ordered In0.75Ga0.25P [P-43m], -3.6% uniaxial strain along [110] by GGA-PBEsol -> cell volume per atom 23.6 A^3/atom